With PBEsol, we obtain for Cu2AgInTiSe4 (P-42m) (remark: doubtful) an average high-frequency dielectric constant of 9.870 and a static refractive index n(0) averaged over directions of 3.142. Calculations on a neutral vacant Pd site (site 1 of 3) in LaPd6Cu6 (C2/m) (26 atoms/cell) with BEEF-vdW yield a density of states N(E) averaged over approximately E_F ± 0.4 eV of 0.337 states/eV per atom. Calculations on the B5As3Sb2(100) surface (C2) (11.7 Å thick film) with PBEsol yield a VBM depth below vacuum of 5.25 eV. With r2SCAN, we obtain for an O-on-N substitution in CrNbCN (P4/mmm) (substituted fraction x = 1/8) an a of 3.111 Å, a cell length c of 4.265 Å, a mean dopant–neighbour distance over the 6 closest atoms of 2.257 Å and a ΔV/V (per-atom volumes) of 0.372 %. With PBEsol+U, we obtain for the (001) surface of YCrO3 (Pnma) (7.8 Å film) (remark: not the ground state) a total magnetic moment per atom of 0.60 μB per atom. Calculations on the Ni5Ge(010) surface (Cmmm) (15.5 Å thick film) with PBEsol yield a total magnetic moment per atom of 0.16 μB per atom. Calculations on the MgLaIrGe2(100) surface (I-4m2) (6.2 Å thick film) with SevenNet-0 (machine-learned potential) yield an E_surf of 0.88 J m-2. Calculations on a B-on-C substitution (next to 3 Hf and 3 Zr) in Hf3Zr2C2N3 (Cm) (substituted fraction x = 1/6) with HSE06 (remark: doubtful: it includes the strain energy of another functional's geometry) yield a substitutional energy of 0.98 eV. Calculations on Ge2STe (Pmc21) with r²SCAN+rVV10 yield an a of 3.876 Å, a b lattice parameter of 4.616 Å and a cell length c of 11.09 Å. Calculations on a Cd-on-Si substitution (site 2 of 4) in SiO2 (P1) (substituted fraction x = 1/8) with rSCAN (remark: doubtful: it includes the strain energy of another functional's geometry) yield a substitutional energy of 10.57 eV. Calculations on a neutral vacant Cs site (16-fold site) in CsIn3 (F222) (24 atoms/cell) with r2SCAN yield an average outward breathing displacement of the defect's nearest neighbours of -0.062 Å and a maximum atomic displacement in the host lattice of 0.260 Å. With r²SCAN+SOC, we obtain for BeCu2Br4 (I-42m) an average electron effective mass of 0.29 m_0.